{"compound": "Sr2TiNbO5S", "space_group": "P4mm", "method": "r²SCAN", "cohesive energy [eV/atom]": 6.15, "density of states at the Fermi level [per eV per atom]": 0.254}
{"compound": "Na2SiN2", "space_group": "No. 72", "method": "r²SCAN", "cohesive energy [eV/atom]": 4.03}
{"compound": "CaNbO2N", "space_group": "No. 9", "method": "r²SCAN+rVV10", "cohesive energy [eV/atom]": 6.50}
{"compound": "BaSrTi2O6", "space_group": "No. 194", "method": "r²SCAN", "cohesive energy [eV/atom]": 6.39}